| formula | space group | case | functional | density of states N(E) averaged over approximately EF ± 0.2 eV [states/eV per atom] |
|---|---|---|---|---|
| Zr4NiAg | P4/mcc, tetragonal | (1 0 1) face, d_slab = 4.1 Å | r2SCAN | 1.255 |
| MoCr8 | I4/mmm, tetragonal | - | LDA | 0.715 |
| ZrNbAlC | P-6m2, hexagonal | (11-20) face, d_slab = 6.3 Å | r2SCAN | 0.586 |
| Mg3La3IrPd2 | P-62m | - | vdW-DF-C09 | 0.678 |
| Zr2Nb | P4/nmm, tetragonal | (0 0 1) face, d_slab = 11.3 Å | r²SCAN+SOC | 1.428 |
| Ir4RhAl5 | P4/mmm, tetragonal | - | r2SCAN | 0.211 |
| TiNb2Mo3 | Amm2, orthorhombic | (0 1 0) face, d_slab = 6.8 Å | AM05 | 1.299 |
| Sc3PtZn3Si2 | P-62m, hexagonal | (10-10) face, d_slab = 22.5 Å | PBEsol | 0.411 |